DFT results

Formula	Space group	Case	Theory	Remark	Result
w-CoO(0001) with a bridging OH density of 5.7 × 10¹⁴ cm⁻² (Co native oxide model)	-	reaction [C6H6N]* + Hf(NMe2)4 → NMe2* + [C6H6N]Hf(NMe2)3 (Hf(NMe2)4 = tetrakis(dimethylamido)hafnium) at a full inhibitor layer of aniline (bound by aniline + OH* → C6H6N* + H2O; 3.6 per nm²), less one molecule per cell,, 1.40 nm² supercell, gas pressure 10 Pa	transition-state theory on r²SCAN+rVV10	not checked against measurements; a higher saddle may lie on the way; from a constrained structure, not a true saddle; in the adsorbed product the ligand only bridges to the surface; the products lie above the transition state; the top may be a constrained point on the way into the layer; with estimated vibrations	log10 of the reverse rate constant in s⁻¹ (250 °C) 9.1
Si(110) at 1 ML H coverage (one H on every top-layer Si)	-	reaction PH2(tBu) → PH(tBu)* + H* (opening one of the surface's Si-Si bonds; PH2(tBu) = (tert-butyl)phosphine), 1.25 nm² supercell, gas pressure 10 Pa	transition-state theory on ωB97M-V//r²SCAN+rVV10	r2SCAN+rVV10 missed its lab check on sticking probabilities	Arrhenius activation energy of the reaction from the adsorbed state (250 °C) 1.84 eV; log10 of the rate constant of the reaction from the adsorbed state in s⁻¹ (250 °C) -6.0; log10 of the reverse rate constant in s⁻¹ (250 °C) -1.3; log10 of the forward rate per site in s⁻¹, ignoring the reverse reaction (250 °C) -14.9
2H-tungsten diselenide	-	O_Se, polytype 2H, measured unit-cell dimensions, charge q = 0	r2SCAN	such values missed their lab check, which had only other elements	initial-state W 4f binding-energy shift from the perfect crystal (mean over 3 atoms 2.1 Å from the defect's centre) 0.29 eV; initial-state Se 3d binding-energy shift from the perfect crystal (one atom 2.8 Å from the defect's centre) 0.00 eV; initial-state Se 3d binding-energy shift from the perfect crystal (mean over 6 atoms 3.3 Å from the defect's centre) -0.03 eV; initial-state W 4f binding-energy shift from the perfect crystal (mean over 3 atoms 3.9 Å from the defect's centre) 0.02 eV; initial-state Se 3d binding-energy shift from the perfect crystal (mean over 5 atoms 4.2 Å from the defect's centre) 0.05 eV
interstitial O in amorphous InGaZnO4	-	at a site where it rests at charge 0 as a peroxide ion, with O bonded to Ga at 1.96 Å, Zn at 2.07 Å, In at 2.38 Å, and O bonded to Ga at 2.05 Å, Ga at 2.12 Å, In at 2.38 Å	r2SCAN	a learned potential made the glass; not checked against measurements, and a related check on crystals missed; one site in one model; includes a lasting rearrangement of the glass	transition level above valence band (0/-2) 0.62 eV
tantalum	#229	-	RPBE on rescaled r²SCAN geometries	not checked against measurements	bulk ballistic conductance per area at 300 K (along [110]) 1.68 ×10¹⁵ S/m²
gaseous ZrCpBr3	-	-	PBE0-D3(BJ)	-	dipole moment 4.12 D; HOMO energy -7.75 eV; theoretical HOMO-LUMO gap 5.49 eV; zero-point energy 229.7 kJ/mol; standard entropy at 298 K 439 J/(mol K); harmonic wavenumber of the strongest infrared band 840 cm-1
(CH3)2NNH2 on N-terminated ε-TaN(10-11)	-	-	optB88-vdW//rev-vdW-DF2	the same calculation in rev-vdW-DF2 missed its lab check on binding energies	harmonic free energy of adsorption at 10 Pa (200 °C) -0.74 eV; harmonic free energy of adsorption at 10 Pa (300 °C) -0.47 eV; harmonic free energy of adsorption at 10 Pa (400 °C) -0.19 eV
amorphous In-Ga-Zn oxide (In:Ga:Zn = 3:1:2)	-	H atom (neighbours In at 1.84 Å (which has 4 O), In at 2.25 Å (3 O); nearest O at 2.70 and 2.95 Å) at an O vacancy holding one H (charge 0; as H on metal; the missing O was bonded to 3 In; nearest metals In at 2.0 Å, In at 2.2 Å, In at 2.4 Å, Zn at 3.4 Å and Zn at 3.5 Å)	LAK on r²SCAN geometries	not checked against measurements; a learned potential made the glass; it may ionize in a larger cell; this form is never the stable one in HSE06	isotropic ¹H hyperfine coupling 51.6 MHz; principal ¹H hyperfine value (smallest in size) 44.1 MHz; principal ¹H hyperfine value (middle in size) 44.9 MHz; principal ¹H hyperfine value (largest in size) 65.6 MHz